{"formula": "Ba₂Ru₂AsP", "sg": "Imma, orthorhombic", "xc": "DFT-r2SCAN", "bulk modulus [GPa]": 35}
{"formula": "Bi3GaO6", "sg": "P21/c", "case": "(001) surface, 8.1 Å film", "xc": "HISS+SOC", "remark": "doubtful: it includes the strain energy of another functional's geometry", "surface energy [J/m2]": -0.06}
{"formula": "Rb₂Li₂SeTe", "sg": "P4mm, tetragonal", "xc": "DFT-PBEsol", "elastic constant C44 [GPa]": 10.05, "Poisson's ratio (Hill average)": 0.255, "longitudinal speed of sound in a polycrystal [km/s]": 3.198, "transverse speed of sound in a polycrystal [km/s]": 1.835, "elastic Debye temperature [K]": 198.4}
{"formula": "Sn₂Pb₁₉S₁₅Se₆", "sg": "Cm, monoclinic", "case": "far pair", "xc": "DFT-HSE06", "calculated widest gap near the Fermi level [eV]": 0.531, "calculated gap between filled and empty levels [eV]": 0.531}
{"formula": "CaYTeSe", "sg": "R3m, rhombohedral", "xc": "WC", "density of states within about 0.2 eV of the Fermi level [states/eV per atom]": 0.415, "mean Fermi velocity [10⁵ m/s]": 5.484}
{"formula": "NbSn₂(100) surface", "sg": "I4/mmm, tetragonal", "case": "7.3 Å film", "xc": "DFT-PBEsol", "density of states within about 0.2 eV of the Fermi level [states/eV per atom]": 0.535}
{"formula": "Hf₃Si₂(100) surface", "sg": "P4/mbm, tetragonal", "case": "10.5 Å film", "xc": "DFT-HSE06", "remark": "doubtful: it includes the strain energy of another functional's geometry", "surface energy [J/m2]": 2.51}
{"formula": "FeCo₈(100) surface", "sg": "I4/mmm, tetragonal", "case": "7.4 Å film", "xc": "DFT-PBEsol", "mean distance to the nearest neighbour [Å]": 2.359, "distance between the film's outermost nuclei [Å]": 5.926, "shortest distance between two atoms [Å]": 2.328}
{"formula": "BaFeP", "sg": "P4/nmm, tetragonal", "case": "neutral barium monovacancy, 24-atom cell, from the pure elements", "xc": "TM", "remark": "doubtful: it includes the strain energy of another functional's geometry", "defect formation energy [eV]": 2.35}
{"formula": "K₃TiNb₂O₉", "sg": "P3̄m1, trigonal", "case": "neutral oxygen self-interstitial, 30-atom cell", "xc": "r²SCAN+D3(BJ)", "density of states within about 0.4 eV of the Fermi level [states/eV per atom]": 0.000}
{"formula": "MoRu₃Ni₄", "sg": "Cm, monoclinic", "case": "neutral ruthenium monovacancy (next to 3 Mo, 3 Ni and 6 Ru), 24-atom cell", "xc": "DFT-r2SCAN", "density of states within about 0.4 eV of the Fermi level [states/eV per atom]": 1.258}
{"formula": "RuSn₃Pb₅", "sg": "Amm2, orthorhombic", "xc": "MACE-MPA-0 (machine-learned potential)", "volume [Å³/atom]": 27.9}